Calculations on ordered Sc0.25In0.25Al0.5N [Pm] (under biaxial strain of +1% in the (100) plane) with PBEsol yield a longest distance from Sc to its first shell of neighbours of 2.150 Å and a strain normal to the (100) plane of -1.165 %.